Compound, Symmetry, Case, Functional, Valence band maximum below the vacuum level [eV], measured
(101̄0) wurtzite CdTe surface, -, slab thickness = 15.9 Å, HSE03, 5.6, "CdTe (phase not stated): ionisation energy 5.78 eV (p-type, quoted as hole affinity)"
GaAlNAs, P3m1, "(11-20) surface, 7.1 Å film", DFT (PBEsol), 4.9, -
(112̄0) CdSnAs₂ surface, "R3̄m, rhombohedral", slab thickness = 4.0 Å, rSCAN, 5.3, -
(001) BaS₂ surface, "Cmcm, orthorhombic", slab thickness = 9.0 Å, RPBE, 3.6, -